formula & space group & case & theory & remark & result \\
\hline
CoNi2Si6 & No. 164 & (0001) facet & r2SCAN meta-GGA & on (0001), O next to Si, H to Ni & r²SCAN barrier height Eb for dissociative chemisorption of gaseous H2O 0.26 eV; dissociation barrier of adsorbed H2O (r2SCAN) 0.44 eV; ETS for H2O dissociation in r2SCAN 0.26 eV \\
MgGeTa2Mo2O12 & No. 65 & (100) facet & r2SCAN meta-GGA & - & adsorption energy of intact H2 (r²SCAN) -0.21 eV \\
CsKAgNbS4 & No. 15 & gap: HSE06, wavelength: 589, thickness: 500 & r2SCAN with independent particles and HSE06's gap & - & variation of the optical absorption onset with polarisation 0.34 eV; abs. coeff. (589 nm) 0.00 per μm; photovoltaic efficiency limit for an absorber thickness of 500 nm 2.6 %; independent-particle electronic dielectric constant 4.67; reciprocal dispersive power 11.0 \\
Pr3CBr5 & No. 12 & neutral Pr vacancy defect & r2SCAN+rVV10 & 4f moments left out & M_tot(with vacancy) − M_tot(pristine) 1 μ_B \\